First-principles data

1. B2 Ge1 Nb4 Sn1 (P-6m2): r²SCAN formation energy per atom -0.53 eV/atom
2. C1 In2 La6 N1 (Fm-3m): LAK formation energy per atom -0.79 eV/atom
3. Co1 Cu3 Ni1 (R3m): MACE-MPA-0 (machine-learned potential) formation energy per atom 0.06 eV/atom
4. Co1 Sc1 Zr2 (Pnma): r²SCAN formation energy per atom -0.14 eV/atom
5. F2 Hf1 O6 P2 (P-3m1): MS2 (remark: doubtful: it includes the strain energy of another functional's geometry) formation energy per atom -2.68 eV/atom
6. Ag3 In6 Sr2 (P-62m): r²SCAN formation energy per atom -0.35 eV/atom
7. W3PN2 (R32): r²SCAN formation energy per atom 0.00 eV/atom
8. N2 Zr3 (R3m): r2SCAN+SOC (remark: doubtful: it includes the strain energy of another functional's geometry) formation energy per atom -1.52 eV/atom
9. Pd1 Se4 Sn1 (P2/m), 2D form, 1L: r2SCAN+rVV10 (remark: doubtful: it includes the strain energy of another functional's geometry) formation energy per atom -0.30 eV/atom
10. N2 Sc1 Zr1 (R-3m): r2SCAN+SOC (remark: doubtful: it includes the strain energy of another functional's geometry) formation energy per atom -2.11 eV/atom
11. Ge2 Pd3 Pt3 Si1 (P-6): GGA-PBEsol formation energy per atom -0.60 eV/atom
12. Br7 Cd4 I1 (Pm): r2SCAN+D3(BJ) formation energy per atom -1.20 eV/atom
13. Sc4SnGeN (Cmcm): HSE06 (remark: doubtful: it includes the strain energy of another functional's geometry) formation energy per atom -1.15 eV/atom
14. V12GaCoRh2 (Fm-3): MS-PBEl (remark: doubtful: it includes the strain energy of another functional's geometry) formation energy per atom -0.30 eV/atom
15. Ru1 Ti1 V2 (F-43m): HSE06 (remark: doubtful: it includes the strain energy of another functional's geometry) formation energy per atom -0.34 eV/atom
16. BaSr2Ca4 (P3m1): PET-MAD-S 1.6 (machine-learned potential) formation energy per atom 0.04 eV/atom